compound  case  theory  remark  result
gas-phase reaction SiCl(CH3)3 + SiH3OH → Si(CH3)3(OSiH3) + HCl  second reactant: a molecular model of a lone silanol, in its smallest model; surface modeled: silica  CCSD(T)//ωB97X-D3(BJ)  not checked against measurements  enthalpy of reaction at 298 K -15.9 kJ mol⁻¹
amorphous InGaZnO$_4$ cooled from the melt at 270 K/ps  Ga atom (bonded to 4 O at 1.83 to 1.88 Å), defect-free quenched configuration #4  r2SCAN with semicore states  such values missed their lab check; a learned potential made the glass  ⁷¹Ga QCC (C_Q) -19.3 MHz